La2TaNbO8 (C2), neutral Ar interstitial, 24-atom cell, from the pure elements
functional: HSE06 hybrid DFT
formation energy: 4.77 eV

Ni2SrAs2O8 (R-3), V_Ni×, 52-atom supercell, elemental reference states
functional: HSE06 hybrid DFT
remark: doubtful: it includes the strain energy of another functional's geometry
formation energy: 6.86 eV

NaAgCl6 (P-1), neutral Li interstitial, 32-atom cell, from the pure elements
functional: DFT-LDA
remark: doubtful: it includes the strain energy of another functional's geometry
formation energy: -3.14 eV

CoLi2GeS4 (Pc), S_i×, 32-atom supercell, elemental reference states
functional: r2SCAN meta-GGA
formation energy: 1.77 eV

ordered In0.8Ga0.2P (I-4), H_i×, 30-atom supercell, elemental reference states
functional: GGA-PBEsol
formation energy: 1.70 eV

Cs3KAg2Sb2 (Pm), neutral K-on-Cs antisite (site 3 of 3), 32-atom cell, from the pure elements
functional: r²SCAN+D3(BJ)-ATM
formation energy: 0.18 eV

NbSi3C4 (Pm), F_i×, 32-atom supercell, elemental reference states
functional: HSE06 hybrid DFT
remark: doubtful: it includes the strain energy of another functional's geometry
formation energy: -0.24 eV

ordered Ba0.5Sr0.25Ca0.25Se (P2/m), Ba_i×, 32-atom supercell, elemental reference states
functional: BLYP
remark: doubtful: it includes the strain energy of another functional's geometry
formation energy: 3.85 eV

Ga4Pd3IrCa2 (P-4m2), Ir_i×, 30-atom supercell, elemental reference states
functional: PET-OMAD-S (machine-learned potential)
formation energy: 1.11 eV

Cu2Mg2Ba3Sb4 (P-3m1), V_Ba× (9-fold site), 44-atom supercell, elemental reference states
functional: SCAN+rVV10
remark: doubtful: it includes the strain energy of another functional's geometry
formation energy: 4.35 eV

Ga2InAs3 (P-4m2), Ga_i×, 24-atom supercell, elemental reference states
functional: r2SCAN meta-GGA
formation energy: 2.89 eV

Ni4Sr3Sb4 (I-42m), Ni_Sb×, 33-atom supercell, elemental reference states
functional: MACE-MPA-0 (machine-learned potential)
formation energy: 1.82 eV

CuNb2C MAX phase, V_Nb×, 32-atom supercell, elemental reference states
functional: OFR2
remark: doubtful: it includes the strain energy of another functional's geometry
formation energy: 3.51 eV

GaIn5P5Sb (Pmm2), V_In× (site 5 of 5), 24-atom supercell, elemental reference states
functional: MS1
remark: doubtful: it includes the strain energy of another functional's geometry
formation energy: 4.20 eV

ordered Mg0.5Cd0.25Zn0.25O (Pm), V_O× (site 6 of 8), 64-atom supercell, elemental reference states
functional: r²SCAN+rVV10
formation energy: 4.82 eV

AlV15 (Pm-3m), v_V× (site 3 of 4), 32-atom supercell, Al-rich conditions
functional: PET-OMAD-S (machine-learned potential)
formation energy: 2.49 eV

ordered In0.5Al0.5P0.25As0.75 (Amm2), Al_i×, 32-atom supercell, elemental reference states
functional: r2SCAN meta-GGA
formation energy: 3.77 eV

SnGaAg2Sr (I4mm), Ga_Ag×, 25-atom supercell, elemental reference states
functional: PET-OMat-S (machine-learned potential)
formation energy: -0.30 eV

RbBrCl2 (R-3m), V_Cl×, 48-atom supercell, elemental reference states
functional: mBEEF
remark: doubtful: it includes the strain energy of another functional's geometry
formation energy: 1.30 eV

ordered Sn0.0625Ge0.9375 (Amm2), V_Ge× (site 7 of 11), 32-atom supercell, Sn-rich conditions
functional: r2SCAN meta-GGA
remark: doubtful
formation energy: 1.83 eV

Al5Fe (I4/mcm), V_Fe×, 24-atom supercell, Al-rich conditions
functional: TM
remark: doubtful: it includes the strain energy of another functional's geometry
formation energy: 1.22 eV

Bi4InSe7 (P-3m1), V_Se× (site 3 of 4), 36-atom supercell, elemental reference states
functional: DFT-LDA
remark: doubtful: it includes the strain energy of another functional's geometry
formation energy: 1.73 eV

InCuPd4 (C2/m), V_Cu×, 36-atom supercell, elemental reference states
functional: r2SCAN meta-GGA
formation energy: 1.20 eV

W2InCuO8 (P2), V_O× (site 2 of 4), 24-atom supercell, elemental reference states
functional: GGA-PBEsol
formation energy: 4.88 eV